According to MS-PBEl, B substituting for N (BN) in MoHf4C3N2 [R-3m] (1 in 6) has a density of electronic states g(E) within roughly 0.4 eV on either side of the Fermi level of 0.248 states/eV per atom.